Computed values

According to r2SCAN, NpGa3 (space group Pm-3m, cubic) has a minimum Np–Ga interatomic distance of 3.01 Å.
At the r2SCAN level, Mg12IrIn6 (space group R-3, rhombohedral) shows a minimum Mg–Ir interatomic distance of 2.85 Å and a minimum Mg–In interatomic distance of 2.96 Å.